Computed values

| formula | space group | system | method | remark | IP [eV] | observed |
|---|---|---|---|---|---|---|
| NaAgO | F-43m | (110) surface, 9.9 Å film | r²SCAN | - | 3.34 | - |
| ordered YSc0.5In0.5N2 (010) surface | C2/m, #12 | 6.7 Å slab | GGA-PBE | - | 3.36 | - |
| TiSiC2 | P3m1 | (11-20) surface, 4.9 Å film | GGA-PBEsol | - | 4.30 | - |
| AlGa2As3 | Cmc21 | (010) surface, 6.9 Å film | HSE06@PBE | - | 5.50 | - |
| β-Si3N4 | P63/m | (0001) surface, 5.8 Å film | LDA | - | 6.32 | - |
| MgZnTe2 | P3m1 | (11-20) surface, 6.6 Å film | GGA-PBEsol | - | 5.60 | - |
| monoclinic HfO2 (001) surface | P2_1/c, #14 | 5.2 Å slab | MS2 | doubtful: the cells may differ in a second way, such as a distortion that only some of them made, so their differences needn't come from the stated change | 7.28 | - |
| InGaSe2 | R3m | sheet, 1 layer | LDA | doubtful | 6.27 | - |
| Al2AsBi (11-20) surface | P3m1, #156 | 4.2 Å slab | GGA-PBE | - | 4.98 | - |
| K3P (0001) surface | P6_3/mmc, #194 | 20.3 Å slab | HSE06@PBE | - | 2.56 | - |
| PtZrSn2S4Se4 | - | neutral Sn vacancy (V_Sn) in a sheet, calculated in a cell of 36 atoms | r²SCAN | - | 6.01 | - |
| ordered TiPtGe0.5Si0.5 (11-20) surface | R3m, #160 | 8.3 Å slab | LDA | - | 4.49 | - |
| Ge-IV (110) surface | - | 4.9-Å-thick slab passivated with hydrogen | LDA | - | 4.96 | - |
| β-HfNBr | - | 2D sheet, 3-layer slab | r2SCAN+rVV10 | - | 6.41 | - |
| ordered W0.5Mo0.5Se1.5Te0.5 | - | 2D sheet | GGA-PBEsol | doubtful | 5.33 | - |
| ordered Mg0.5Zn0.5O (11-20) surface | R-3m, #166 | 9.0 Å slab | PBE0@PBE | - | 6.66 | - |
| SnGeSb2Se2Te3 (010) surface | Cm, #8 | 11.8 Å slab | rSCAN | - | 4.66 | - |
| ordered Ga0.5Al1.5S3 (010) surface | Cm, #8 | 7.2 Å slab | GGA-PBEsol | - | 5.87 | - |
| ordered Cd0.5Hg0.5S0.5Te0.5 (11-20) surface | R3m, #160 | 4.4 Å slab | GGA-PBEsol | - | 5.46 | - |
| Al2GaSb3 (11-20) surface | P3m1, #156 | 8.7 Å slab | GGA-PBE | - | 4.58 | - |
| GaP | - | (11-20) thin film, about 8 Å thick, with antimony in place of the outermost phosphorus | r2SCAN+rVV10 | - | 5.22 | - |
| θ-Al2O3 (001) surface | - | 5.5 Å slab | PBEsol+D3 | - | 6.72 | - |
| ordered GaS0.5Se0.5 | - | 2D sheet | r²SCAN | doubtful | 6.42 | - |
| CdCl2-type CoCl2 | - | 2D sheet, 1 ML | HSE | - | 8.26 | - |
| In2PBi | R3m | (11-20) surface, 8.8 Å film | GGA-PBE | - | 4.35 | - |
| rock-salt CaSe | Fm-3m | (001) surface, 5.9 Å film | GGA-PBEsol | - | 4.93 | - |
| InRbBr4 (010) surface | P2_1/c, #14 | 3.6 Å slab | r²SCAN | - | 6.60 | - |
| KCl (110) surface | - | 8.8 Å slab | GGA-PBEsol | - | 5.85 | KCl (Fm-3m): ionisation energy = 8.72 eV (photoelectric threshold) |
| B1 PbS (001) surface | - | 18.0 Å slab | GGA-PBEsol | - | 4.40 | PbS (Fm-3m): ionisation energy = 5 eV (photoemission threshold) |
| InP | - | (110) film, about 8 Å thick, with As for the outermost P | GGA-PBE | - | 4.94 | - |
| Ga2TeSe | R3m | sheet, 2 layers | LDA | doubtful | 4.94 | - |
| AlGa2P3 (100) surface | I-4m2, #119 | 5.8 Å slab | HSE06@PBE | - | 5.96 | - |